Task: estimate the r²SCAN result for the (110) surface of Ti2RuAu (P4/mmm) (10.7 Å film) (remark: doubtful).
Answer: density of states within about 0.2 eV of the Fermi level 0.926 states/eV per atom

Task: estimate the r²SCAN result for Pt₃Ni₄ (010) (Immm) (7.1 Å thin film).
Answer: magnetic moment 0.7 μB/atom

Task: estimate the SG4 result for NbRuNiAl (F-43m).
Answer: lowest optical phonon at the zone centre (negative if imaginary) 142.9 cm⁻¹

Q: What does r2SCAN+rVV10 give for HgZn₄STe₄ (11-20) (R3m) (8.5 Å thin film)?
A: The electron affinity is 3.7 eV.

Task: estimate the SevenNet-0 (machine-learned potential) result for Pd₂Co₂Ni₂Si₂Ge (Pm).
Answer: bulk modulus 187 GPa

Task: estimate the HSE06 result for Pb3Sn2S4Se (I4mm).
Answer: computed band gap 0.2 eV

Task: estimate the r2SCAN+D3(BJ) result for copper aluminum diselenide (101) (P4₂/m) (4.2 Å thin film).
Answer: electron affinity 3.5 eV

Q: What does HSE06 give for LiCaAs (100) (P4/nmm) (10.5 Å thin film)?
A: The computed band gap is 1.4 eV.

Q: What does HSE06 give for BaIn₂Te₄ (101) (P4/nbm) (5.4 Å thin film)?
A: The computed smallest direct gap is 2.416 eV.

Q: What does LDA give for FeCoNi₄S₈ (I-4m2)?
A: The density of states within about 0.4 eV of the Fermi level is 0.551 states/eV per atom.

Q: What does r²SCAN give for Hf₂Mn₃Fe (10-10) (P6₃/mmc) (8.3 Å thin film) (remark: doubtful)?
A: The work function is 3.8 eV.

Task: estimate the HSE06 result for a neutral ruthenium vacancy (8-fold site) in Ru₃Ir₂Cu₂Al₃ (P-1) (30-atom cell, chemical potentials of the pure elements) (remark: doubtful: it includes the strain energy of another functional's geometry).
Answer: formation energy 1.0 eV

Task: estimate the LDA result for Zr4CO (Pnc2).
Answer: density of states within about 0.4 eV of the Fermi level 0.772 states/eV per atom

Q: What does TM give for Cs₂SnCl₂At₂ (100) (I4/mmm) (13.9 Å thin film)?
A: The computed band gap is 1.8 eV.

Q: What does LDA give for RhCu₈ (I4/mmm) (remark: doubtful: it includes the strain energy of another functional's geometry)?
A: The formation energy is 0.0 eV/atom.

Task: estimate the r2SCAN+rVV10 result for a neutral thorium-on-potassium antisite (site 2 of 2) in K₂ThSnSe₄ (P2/m) (32-atom cell, chemical potentials of the pure elements) (remark: doubtful: it includes the strain energy of another functional's geometry).
Answer: formation energy 2.5 eV